{"compound": "Ti2NbCN2", "space_group": "I4mm", "system": "(100) surface, 9.1 Å film", "method": "BLYP", "remark": "doubtful: it includes the strain energy of another functional's geometry", "γ_surf [J m-2]": 2.44}
{"compound": "Ta4VMn5", "space_group": "P4/mmm, #123", "system": "(101)-oriented surface, slab thickness = 11.7 Å", "method": "DFT-HSE06", "remark": "doubtful: it includes the strain energy of another functional's geometry", "γ_surf [J m-2]": 3.91}
{"compound": "HgZn2S2Se", "space_group": "R3m, #160", "system": "(11-20)-oriented surface, slab thickness = 7.9 Å", "method": "DFT-r2SCAN", "γ_surf [J m-2]": 0.24}
{"compound": "NaFeO6I", "space_group": "P312", "system": "(11-20) surface, 5.0 Å film", "method": "r²SCAN+rVV10", "γ_surf [J m-2]": 1.06}
{"compound": "AgFeO2", "space_group": "C2/c, #15", "system": "(001)-oriented surface, slab thickness = 9.9 Å", "method": "DFT-r2SCAN", "remark": "doubtful: it includes the strain energy of another functional's geometry", "γ_surf [J m-2]": 0.34}
{"compound": "NpAs", "space_group": "Fm-3m", "system": "(001) surface, 5.7 Å film", "method": "PET-OMat-S (machine-learned potential)", "γ_surf [J m-2]": 0.76}
{"compound": "SrGaAlSe4", "space_group": "P4/nbm, #125", "system": "(101)-oriented surface, slab thickness = 7.2 Å", "method": "PET-OMat-S+D3(BJ) (machine-learned potential)", "γ_surf [J m-2]": 0.73}
{"compound": "Sc3RhCo2", "space_group": "P4/mmm, #123", "system": "(101)-oriented surface, slab thickness = 11.8 Å", "method": "DFT-HSE06", "remark": "doubtful: it includes the strain energy of another functional's geometry", "γ_surf [J m-2]": 2.06}
{"compound": "ZrTiAg", "space_group": "P4/nmm", "system": "(001) surface, 9.3 Å film", "method": "r²SCAN+D3(BJ)-ATM", "γ_surf [J m-2]": 1.62}
{"compound": "RbAlPH", "space_group": "P6_3mc, #186", "system": "(11-20)-oriented surface, slab thickness = 4.0 Å", "method": "DFT-r2SCAN", "γ_surf [J m-2]": 0.44}
{"compound": "Hf4TiZn5", "space_group": "P4/mmm, #123", "system": "(101)-oriented surface, slab thickness = 9.5 Å", "method": "HISS", "γ_surf [J m-2]": 2.14}
{"compound": "LaPtPdIn", "space_group": "P6_3mc, #186", "system": "(10-10)-oriented surface, slab thickness = 12.0 Å", "method": "r²SCAN+SOC", "γ_surf [J m-2]": 1.40}